a free-standing ZrO2 slab (parent phase: antipolar orthorhombic Pbca, orientation: (100), cation layers: 6) (indexed to lattice parameters 10.1, 5.3 and 5.1 Å, peroxo groups on both faces, from 1 added O per 27 Å² cell on each) was studied in HSE06 on r2SCAN+rVV10 geometries (remark: not checked against measurements), where its surface energy (mean of both faces, relative to the crystal and free O2 at 0 K) equals 1.91 J/m2, its energy relative to the bulk monoclinic (P21/c) phase and free O2 at 0 K equals 587.5 meV per cation, its energy of the crystal that it was cut from relative to the bulk monoclinic (P21/c) phase equals 55.1 meV per cation, its energy change from the bare film (per O added as a peroxide, taking up O2, negative if favorable) equals 0.268 eV, its magnitude of the difference between its faces' vacuum levels equals 0.01 eV and its change in ionisation energy from the bare film (from the bulk band edge, mean of both faces) equals 0.05 eV.

an unsupported 8-cation-layer (110) slab cleaved from ferroelectric o-Hf0.5Zr0.5O2 (Pca21) (polar axis c, Hf and Zr in alternate planes, in-plane lattice relaxed, with areas as cut, bare) was studied in r2SCAN+rVV10 (remark: not checked against measurements), where its surface energy (mean of both faces) equals 1.95 J/m2, its energy relative to the bulk monoclinic (P21/c) phase equals 597.9 meV per cation, its energy of the crystal that it was cut from relative to the bulk monoclinic (P21/c) phase equals 39.3 meV per cation and its magnitude of the difference between its faces' vacuum levels equals 0.00 eV.

an unsupported 8-cation-layer (110) slab cleaved from ferroelectric o-HfO2 (Pca21) (polar c axis, coverage of 5 H2O per 36 Å² on each face) was studied in one-shot HSE06 on r2SCAN+rVV10 orbitals and geometries (remark: the same calculation in r2SCAN+rVV10 missed its lab check), where its surface energy (mean of both faces, relative to the crystal and free H2O at 0 K) equals -0.68 J/m2 and its energy change from the bare film (per H2O taken up, negative if favorable) equals -1.070 eV.